Compound & Space group & Case & Theory & Remark & Electron effective mass [m_e] \\
\hline
RbKTc$_{2}$O$_{8}$ (rubidium potassium technetium oxide) & I-4, tetragonal & - & WC & - & 2.52 \\
Al$_{4}$As$_{2}$PSb & Pm, monoclinic & - & DFT (PBEsol) & - & 0.29 \\
SnZrGeSiO$_{8}$ & P-1, triclinic & - & DFT (r2SCAN) & - & 0.38 \\
La$_{2}$YNbO$_{7}$ (lanthanum yttrium niobium oxide) & Ama2, orthorhombic & - & DFT (PBEsol) & doubtful & 1.79 \\
ordered Sc$_{0.5}$In$_{0.5}$N & P2/m, monoclinic & - & DFT (r2SCAN) & - & 0.52 \\
Sb$_{2}$S$_{3}$ & Pnma, orthorhombic & - & r2SCAN+D3(BJ) & - & 0.46 \\
K$_{2}$O$_{6}$BrCl & R3m, rhombohedral & - & DFT (r2SCAN) & - & 0.94 \\
Pb2HfZrO6 & P4/mmm & - & DFT (PBEsol) & doubtful & 0.26 \\
AgAlCl$_{4}$ (silver aluminum chloride) & C2/m, monoclinic & - & DFT-LDA & - & 0.37 \\
Hg$_{3}$ZnCd$_{2}$Mg$_{2}$Te$_{8}$ & Cm, monoclinic & - & DFT (r2SCAN) & - & 0.08 \\
SnZn$_{2}$SiO$_{6}$ & R3, rhombohedral & - & RPBE & - & 0.27 \\
ordered CsCl$_{0.5}$Br$_{0.5}$ & R-3m, rhombohedral & - & DFT (PBEsol) & - & 0.40 \\
SnZn$_{2}$Na$_{4}$GeO$_{8}$ & P-1, triclinic & - & DFT (PBE) & - & 0.30 \\
B$_{4}$P$_{2}$AsSb & Pmm2, orthorhombic & - & DFT (PBEsol) & - & 0.30 \\
Sn$_{2}$GeN$_{4}$ & P2$_{1}$/m, monoclinic & - & DFT (PBE) & - & 0.13 \\
K2Li8TaNbO10 & P1 & - & DFT (PBEsol) & doubtful & 6.83 \\
Cu$_{2}$GaAlO$_{4}$ (copper gallium aluminum oxide) & Pnnm, orthorhombic & - & revPBE & - & 0.52 \\
AlB$_{3}$N$_{2}$P$_{2}$ & Imm2, orthorhombic & - & GFN1-xTB (tight binding) & - & 2.18 \\
GeBiSbTe4 & R3m & sheet, 1 layer & rev-vdW-DF2 & - & 0.10 \\
PtSn$_{2}$SSe$_{5}$ & Cm, monoclinic & - & r2SCAN+D3(BJ) & doubtful & 0.49 \\
rhombohedral Bi$_{2}$Te$_{3}$ & R-3m, rhombohedral & freestanding sheet, 1-layer & r2SCAN+rVV10 & - & 0.11 \\
ordered Cs$_{0.75}$K$_{0.25}$F & Pm-3m, cubic & - & DFT (r2SCAN) & - & 0.46 \\
ordered AlP$_{0.25}$As$_{0.75}$ & Pmm2, orthorhombic & - & DFT (PBEsol) & - & 0.30 \\
Pb$_{3}$ZrSn$_{2}$O$_{9}$ (lead zirconium tin oxide) & Amm2, orthorhombic & - & DFT (r2SCAN) & - & 0.46 \\
SnSi11 & C2 & - & DFT (r2SCAN) & doubtful & 0.26 \\
CdHgZnTe$_{3}$ (cadmium mercury zinc telluride) & Imm2, orthorhombic & - & DFT (PBE) & doubtful: the gap is so narrow that the bands may be inverted & 0.02 \\
TiGe2O6 & C2 & - & LDA+U & - & 0.90 \\
ordered GaTe$_{0.5}$S$_{0.5}$ & R3m, rhombohedral & freestanding sheet, number of layers: 2 & r2SCAN+D3(BJ) & - & 0.21 \\
Sc3AlIn2N6 & Cm & - & optB86b-vdW & - & 0.51 \\
MgCd$_{2}$Cl$_{6}$ (magnesium cadmium chloride) & P-31m, trigonal & freestanding sheet, 1-layer & GLLB-SC & - & 0.60 \\
SnGe$_{2}$S$_{3}$Se$_{3}$ & P31m, trigonal & - & PBE+D3(BJ) & doubtful: the gap is so narrow that the bands may be inverted & 0.30 \\
Rb$_{4}$B$_{4}$Se$_{9}$S$_{3}$ & P1, triclinic & - & DFT (PBEsol) & doubtful & 1.05 \\